* Ca2RhSbO6 (P21/c): HSE06 electronic permittivity 4.74, refractive index 2.18, birefringence 0.024, reflectance below the gap 0.137, electronic polarisability 15.6 Å³ per formula unit
* Ba$_{3}$SrCa$_{2}$Mo$_{2}$O$_{12}$ (P$\bar{4}$m2): HSE06 electronic permittivity 4.16, refractive index 2.04, birefringence 0.001, reflectance below the gap 0.117, electronic polarisability 35.7 Å³ per formula unit
* MgPt3(SO4)6 (R3): HSE06 electronic permittivity 3.44, refractive index 1.85, birefringence 0.020, reflectance below the gap 0.089, electronic polarisability 46.9 Å³ per formula unit
* Tl$_{2}$GeSe$_{3}$ (P$\bar{1}$): r2SCAN and r2SCAN+rVV10 electronic permittivity 8.50, ionic permittivity 14.2, refractive index 2.92, birefringence 0.355, reflectance below the gap 0.239, electronic polarisability 29.7 Å³ per formula unit